| crystal | space group | case | method | remark | result |
|---|---|---|---|---|---|
| Ir interstitial in a-Na2Si2O5 | - | E_F at midgap | PBEsol on r²SCAN geometries | not checked against measurements; a learned potential made the glass | q of the most stable charge state 1 e |
| C on Si's site near the interface of nitrided SiO2 on the polar faces of 4H-SiC | - | 1.9 Å into the amorphous SiO2 from interface 2, the C face, (000-1), of 4H-SiC against nitrided SiO2, at a site bonded to 4 O, Fermi level at the VBM of 4H-SiC, against graphite and Si | DFT-HSE06 | one site in one model; includes a wider rearrangement of the stack; its rebonding leaves an atom further out short of a bond; involves a charge that breaks a bond of the interface's own; not converged with the cell's size; not checked against measurements | formation energy for a defect charge of -1 8.18 eV; formation energy for a defect charge of -2 10.40 eV |
| Sc grain-boundary diffusion in fcc Rh along the Σ5 (310)[001] symmetric tilt boundary | - | - | DFT-r2SCAN | this method missed its lab check; may depend on the cell's width | activation energy for diffusion along [001] (including any defect formation energy) 2.13 eV; activation energy for diffusion along [1-30] (including any defect formation energy) 2.38 eV; minimum activation energy over directions, referenced to bulk diffusion -1.38 eV; lowest grain-boundary diffusion activation energy relative to bulk, including the segregation energy -2.16 eV |
| hexagonal Ti2AlC | P63/mmc | He at a vacancy trap on the C sublattice, He adjacent to 3 Ti | DFT-r2SCAN | - | He vibrational energy ħω (lowest of three modes, frozen host lattice) 53 meV; ħω_2 of He in the frozen host (ω_1 ≤ ω_2 ≤ ω_3) 62 meV; ħω_max of the three He modes (fixed host) 62 meV |
| ligand substitution in aqueous medium ([Mo(OH)4(H2O)2] + C6H6O2 ⇄ [Mo(C6H4O2)(OH)2(H2O)2] + 2 H2O) | - | ligand, in any protonation state: catecholate | ωB97M-V/C-PCM//B3LYP-D4 with no outer waters | not checked against measurements, and ωB97M-V/SMD's mean absolute error on binding constants is 9.3 log units | log10 equilibrium constant (25 °C) 8.0 |
| gaseous Pt(CO)2(PH3) | - | name: dicarbonyl(phosphine)platinum | G0W0@ωB97X-D3(BJ)//ωB97X-D3(BJ) | not checked against measurements | binding energy of the occupied level numbered 1 from the HOMO, degenerate sets counted once 8.3 eV; binding energy of the occupied level numbered 2 from the HOMO, degenerate sets counted once 8.9 eV; binding energy of the occupied level numbered 3 from the HOMO, degenerate sets counted once 9.1 eV; binding energy of the occupied level numbered 4 from the HOMO, degenerate sets counted once 9.6 eV; binding energy of the occupied level numbered 5 from the HOMO, degenerate sets counted once 10.0 eV; binding energy of the occupied level numbered 6 from the HOMO, degenerate sets counted once 13.1 eV |
| a-InGaO (In:Ga = 1:2) | - | Ga atom (bonded to 4 O at 1.80 to 1.89 Å), quenched sample no. 4, free of defects | HSE06 on r²SCAN geometries | such values missed their lab check; a learned potential made the glass; the sign means little, as η is near 1 | C_Q(⁷¹Ga) 19.5 MHz |
| gaseous IrCp(NH3) | - | name: ammine(cyclopentadienyl)iridium | G0W0@ωB97X-D3(BJ)//ωB97X-D3(BJ) | not checked against measurements | binding energy of the occupied level numbered 13 from the HOMO, degenerate sets counted once 13.4 eV; binding energy of the occupied level numbered 14 from the HOMO, degenerate sets counted once 14.2 eV; binding energy of the occupied level numbered 15 from the HOMO, degenerate sets counted once 17.1 eV; binding energy of the occupied level numbered 16 from the HOMO, degenerate sets counted once 17.6 eV; binding energy of the occupied level numbered 17 from the HOMO, degenerate sets counted once 17.9 eV; binding energy of the occupied level numbered 18 from the HOMO, degenerate sets counted once 22.0 eV |
| hexagonal InP | P63mc | wurtzite, (10-10)[-12-10] shear, all other stress components relaxed | RPBE | - | true shear stress at a shear strain of 1.4% 0.42 GPa; true shear stress at a shear strain of 3.5% 1.05 GPa; true shear stress at a shear strain of 7% 2.06 GPa; true shear stress at a shear strain of 10.5% 2.97 GPa; true shear stress at a shear strain of 14% 3.77 GPa; true shear stress at a shear strain of 17.5% 4.39 GPa |
| zinc-blende GaAs | F-43m | B on Ga's site next to Ga on As's site, charge +1, spin 1/2, about Cs symmetry | PBEsol on HSE06 geometries | probably depends on the cell's size | summed spin population Σρ(As) 0.47 electrons; summed spin population Σρ(B) 0.00 electrons; summed spin population Σρ(Ga) 0.53 electrons |
| a-InGaO (In:Ga = 3:1) | - | Ga atom (bonded to 4 O; 3.50 Å from the defect) at interstitial H (charge -1; as a hydroxyl; nearest metals Ga at 2.3 Å, In at 2.6 Å, In at 2.8 Å, Ga at 3.0 Å and In at 3.3 Å) | DFT-r2SCAN | not checked against measurements; a learned potential made the glass; the structure isn't a minimum in HSE06; it may ionize in a larger cell; metals trap two of the electrons, and in HSE06 such forms are almost never as stable as charge +1; includes a lasting rearrangement of the glass; without the cell's charged background, about 0.2 eV higher per unit of positive charge; with the core hole its sign may differ | Ga 1s XPS binding energy shift (initial-state approximation) referenced to the mean of all Ga sites in the defect-free film 0.10 eV; Ga 1s binding energy shift without final-state effects, relative to the same atom in the absence of the defect -0.17 eV |
| rearranged, initially bare monoclinic ZrO2(001) surface in which 5.6 O atoms per nm² have each been replaced by 2 Cl | - | reaction O(surface) + 2 HCl(g) → 2 Cl(surface) + H2O(g), 1.07 nm² surface cell | rev-vdW-DF2//r²SCAN+rVV10 | not checked against measurements; a rebuilt layer, which a real surface needn't reach | average ΔE of reaction over the coverage range from zero to the present coverage -1.23 eV; mean differential reaction energy over the coverage step from 2.8 per nm² to this coverage -0.75 eV |
| 4H-SiC | P63mc | interstitial Mo (Mo_i), 4H polytype, charge +3, spin 3/2, about C3v symmetry, nucleus: Si with 4 C at 1.88 to 1.91 Å, 3.69 Å from the atom with the most spin, mean of 3 alike | DFT-HSE06 | the ground state is unsure; the isotropic part lacks core polarization | smallest-magnitude principal value of the ²⁹Si hyperfine tensor -1.96 MHz; intermediate-magnitude principal value of the ²⁹Si hyperfine tensor -2.12 MHz; largest-magnitude principal value of the ²⁹Si hyperfine tensor -3.80 MHz |
| the (11-20) surface of α (corundum, R-3c) Ga2O3 | - | bare, lowest termination found | r²SCAN+rVV10 | not checked against measurements | surface energy per unit area 1.91 J m-2 |
| polar orthorhombic (Pca21) HfO2 with N on 3.12% of the anion sites and H on 3.12% of the anion sites | - | stress-free, Hf32O60N2H2 cell | DFT-PBEsol | not checked against measurements | lattice constant a 5.222 Å; b-axis lattice constant 5.020 Å; lattice parameter c 5.054 Å |
| homogeneous gas-phase protolytic reaction between SiHCl(NH2)2 and NH3 producing SiH(NH2)3 and HCl | - | - | transition-state theory with Eckart tunneling on CCSD(T)//ωB97X-D3(BJ) | the same calculation in ωB97M-V missed its lab check on rates | log10 of the high-pressure-limit rate constant (cm³ molecule⁻¹ s⁻¹) at 100 °C -18.8; log10 of the high-pressure-limit rate constant (cm³ molecule⁻¹ s⁻¹) at 200 °C -17.9; log10 of the high-pressure-limit rate constant (cm³ molecule⁻¹ s⁻¹) at 300 °C -17.3; log10 of the high-pressure-limit rate constant (cm³ molecule⁻¹ s⁻¹) at 400 °C -16.8 |
| amorphous In-Ga-Zn-O (In:Ga:Zn = 2:1:1) | - | In atom (bonded to 6 O; 3.81 Å from the defect) at an O vacancy holding two H (charge 0; as two H on metals; the missing O was bonded to 1 In, 2 Ga and 1 Zn; nearest metals Ga at 1.7 Å, Zn at 1.8 Å, In at 2.2 Å, Ga at 3.1 Å and In at 3.7 Å) | HSE06 on r²SCAN geometries | such values missed their lab check, which had only other elements; a learned potential made the glass | nuclear quadrupole interaction constant C_Q(¹¹⁵In) -155 MHz |
| adsorbate-free wurtzite-type ZnO(10-10) | - | F atom (bonded to 2 Zn of the surface) of reacted ClF3 (split into ClF2 (on O and Zn) and F (on Zn)), surface coverage 0.75 nm⁻² | r²SCAN on r²SCAN+rVV10 geometries | other products may be lower | ground-state q_Bader(F) -0.75 e; q_Bader(F) with the core hole (hole charge included) -0.02 e; Bader electrons gained by the adsorbate upon core-hole creation (overestimates the charge transfer) 0.25 |
| NbSi2 | P6222 | B trapped at a vacancy of Si, B next to 7 Si and 5 Nb | DFT-r2SCAN | rough, from a coarse k-mesh | defect relaxation volume -5.7 Å3 |
| three-step thermal ALD of Ti5Si3 with Ti(C6H6)2, SiCl4 and H2 pulses, in that order, on Ti5Si3(0001) with mixed Si–Ti termination | - | doses: 10 Pa for 2 s then 100 Pa for 10 s then 100 Pa for 10 s, with 5 s purges | a mean-field microkinetic model on optB88-vdW//rev-vdW-DF2 (worse than guessing on published processes) | this model missed its lab check; growth from the precursor alone may be false; the model has no sink for the precursor's carbon, so any that stays limits growth; some by-products' volatility is assumed; etching; that may be false, as this functional puts deposition too far uphill | net Si GPC at 300 °C -1.4 atoms/nm²; net Ti GPC at 300 °C -2.3 atoms/nm² |
| orthorhombic YF3 | - | substitutional Br impurity at the F site (Br_F), 4c site, nearest neighbors 3 Y + 8 F, mean bond length 2.63 Å, elemental reservoirs with Δμ = 0 | rev-vdW-DF2 with HSE06 band edges | not checked against measurements | formation energy (E_F = E_g/2) 5.29 eV; stable charge state q at midgap E_F 0.00 e |
| SiH(CH3)3 adsorbed on Mo(110) already carrying 5.3 I adatoms per square nanometre | - | surface cell area 1.12 nm² | RPBE//rev-vdW-DF2 | the same calculation in rev-vdW-DF2 missed its lab check on clean surfaces; an adsorbed state may be short-lived; it may split as it lands | change in adsorption energy relative to the clean surface (positive = weaker binding) -0.24 eV |
| cubic BAs | - | Mn interstitial migration, path: the lowest for long-range travel, charge 0 | DFT-PBEsol | not checked against measurements | migration energy 1.92 eV; pressure derivative of the migration barrier, dE_m/dP 5.5 Å3; rate of change of the diffusion barrier with equibiaxial tensile strain in the (001) plane, lowest value over orientations -85 meV/%; biaxial strain sensitivity of the activation energy for migration, (001) plane, tension positive, signed maximum over orientations -58 meV/%; min. dE_m/dε over orientations (uniaxial stress ∥ [110], tensile ε > 0) -87 meV/%; upper limit over orientations of the slope of hopping barrier versus tensile strain, uniaxial loading along [110] 18 meV/% |
| InGaZnO4 | P2/m | Mg on Zn's site next to interstitial F, with its cations ordered, net spin 1 μB at charge 0 and 0 μB at charge -1 | DFT-r2SCAN | the same atoms are lower as another defect; from an extrapolated curve; such barriers missed their lab check, and real ones can be far lower | Marcus barrier for electron capture in charge state 0 0.98 eV; hole capture barrier E_b (classical, CCD, initial charge state q = -1) 0.03 eV; hole capture barrier from Marcus theory (initial charge state -1) 0.03 eV |